PET-OMAD-S (machine-learned potential) run on Al6As3P2Sb [Cm] finished: energy of formation = -0.4 eV per atom
RPBE run on GaIn2S3 [Immm] finished: calculated band gap = 0.0 eV
rev-vdW-DF2 run on O6Pb2SbTa [Pmm2] finished: calculated smallest direct gap = 1.136 eV
PBEsol run on C5HfTi3W [R3m], +3% uniaxial strain parallel to [0001] finished: density of states within about 0.2 eV of the Fermi level = 0.208 states/eV per atom, energy relative to the unstrained cell = 12.81 meV/atom, uniaxial stress, positive in tension = 13.42 GPa
PBEsol run on AuIn2Sb [F-43m] finished: calculated band gap = 0.0 eV
PBEsol run on O7SnSr3Ti [I4mm] finished: calculated band gap = 1.9 eV
PET-OMAD-S (machine-learned potential) run on AsSbSnZn [R3m], -1% uniaxial strain parallel to [1-100] finished: energy relative to the unstrained cell = 0.607 meV/atom, uniaxial stress, positive in tension = -0.707 GPa
PBEsol run on ordered Sn0.5Ge0.5HfO3, ultrathin sheet (remark: doubtful) finished: electron affinity = 2.8 eV
r2SCAN run on PdPtSe2Te2 [Pm], pressurized to 1 GPa finished: density of states within about 0.2 eV of the Fermi level = 0.384 states/eV per atom
PBEsol run on NbO5Ta [Pmc21], -1.5% uniaxial strain parallel to [100] finished: calculated band gap = 1.8 eV
r2SCAN run on ordered W0.5Mo0.5O3 [Cmm2], -1.5% uniaxial strain parallel to [001] finished: lattice constant a = 10.78 Å, lattice constant b = 10.81 Å, lattice constant c = 3.854 Å, density = 5.559 g/cm³, mean distance to the nearest neighbour = 1.775 Å, shortest distance from Mo to its first shell of neighbours = 1.736 Å
PBE run on SnSi7 [Cm] finished: calculated smallest direct gap = 0.373 eV
PBEsol run on NbO2, ultrathin sheet finished: density of states within about 0.2 eV of the Fermi level = 0.749 states/eV per atom
r2SCAN run on Al4O8Sn [C2/m] finished: hole mass (harmonic mean over directions) = 4.243 m_e
r2SCAN run on HfSe2, ultrathin sheet finished: lowest optical phonon at the zone centre (negative if imaginary) = 101.5 cm⁻¹
PBEsol run on PtNi3PbSi [P3m1] finished: energy of formation = -0.2 eV per atom